Crystal & Space group & System & Functional & Remark & Isotropic hyperfine constant a(²⁹Si) [MHz] & Anisotropic part b of the silicon-29 hyperfine interaction (where A∥ = a + 2b) [MHz] \\
\hline
3C-SiC & F-43m & Cu on Si's site, 3C polytype, charge +1, spin 1, about C3v symmetry, nucleus: Si with 4 C at 1.87 to 1.90 Å, 3.13 Å from the atom with the most spin, mean of 3 alike & HSE06 & the isotropic part lacks core polarization & -2.97 & -0.44 \\
diamond cubic Si & Fd-3m & Pt on Si's site next to Sn on Si's site, charge -1, spin 1/2, about C1 symmetry, nucleus: Si with 4 Si at 2.36 Å, 5.9 Å from the atom with the most spin, mean of 2 alike & r2SCAN on HSE06 geometries & sensitive to the k-mesh; rough, as it's sensitive to the k-mesh; the isotropic part lacks core polarization & -35.9 & -3.93 \\